Simulation summary

Task: estimate the HSE06 on r2SCAN geometries result for an O atom (bonded to 4 In at 2.08 to 2.26 Å) in amorphous In-Zn mixed oxide with a molar In-to-Zn ratio of 5:1 (pristine, quenched model 7) (remark: such values missed their lab check; a learned potential made the glass).
Answer: C_Q (e²qQ/h) of ¹⁷O -2.35 MHz